{"compound": "Cs₂K₂Ni₃In₅", "space_group": "P3̄m1", "method": "r2SCAN", "mass per unit volume [g/cm^3]": 3.51, "decomposition energy ΔEd (compound minus competing phases) [meV atom⁻¹]": 23, "cohesion energy [eV atom⁻¹]": 2.60, "density of states at the Fermi level [per eV per atom]": 0.45}
{"compound": "γ-lithium tetrathiophosphate", "method": "r²SCAN+rVV10", "mass per unit volume [g/cm^3]": 1.93, "decomposition energy ΔEd (compound minus competing phases) [meV atom⁻¹]": -16, "cohesion energy [eV atom⁻¹]": 3.67}
{"compound": "NaSrZn₂Ge₂", "space_group": "P3̄m1", "method": "r2SCAN", "mass per unit volume [g/cm^3]": 4.67, "decomposition energy ΔEd (compound minus competing phases) [meV atom⁻¹]": 58, "density of states at the Fermi level [per eV per atom]": 0.55}
{"compound": "MgCo₂AlSe₄", "space_group": "I4̄", "method": "r2SCAN", "mass per unit volume [g/cm^3]": 4.42, "cohesion energy [eV atom⁻¹]": 3.84}
{"compound": "orthorhombic bismuth metasilicate", "space_group": "Cmc2₁", "method": "r²SCAN+rVV10", "mass per unit volume [g/cm^3]": 7.97, "decomposition energy ΔEd (compound minus competing phases) [meV atom⁻¹]": 2, "cohesion energy [eV atom⁻¹]": 5.07}
{"compound": "RuNbI₆", "space_group": "F222", "method": "r²SCAN+rVV10", "mass per unit volume [g/cm^3]": 5.89, "decomposition energy ΔEd (compound minus competing phases) [meV atom⁻¹]": 67, "cohesion energy [eV atom⁻¹]": 3.13, "density of states at the Fermi level [per eV per atom]": 0.51}
{"compound": "Li₅OBr₃", "space_group": "Pmm2", "method": "PBE", "mass per unit volume [g/cm^3]": 2.96, "decomposition energy ΔEd (compound minus competing phases) [meV atom⁻¹]": 72, "cohesion energy [eV atom⁻¹]": 3.29}
{"compound": "RbPbCl3", "space_group": "Pnma", "method": "PBEsol", "mass per unit volume [g/cm^3]": 4.07}